First-principles data

[HSE06+D3(BJ)] monoclinic BiSb3S4Te2 (space group Cm, #8): hole mass (harmonic mean over directions) = 0.501 m_e, highest zone-centre vibration of the computed cell = 268.5 cm⁻¹
[optB88-vdW] rhombohedral PdPbF6 (space group R-3, #148): hole mass (harmonic mean over directions) = 2.231 m_e
[DFT (LDA)] triclinic In2Al3GaP6 (space group P1, #1): hole mass (harmonic mean over directions) = 0.257 m_e
[DFT-r2SCAN] Sn6SiO8 (space group F-43m) (remark: doubtful): hole mass (harmonic mean over directions) = 1.483 m_e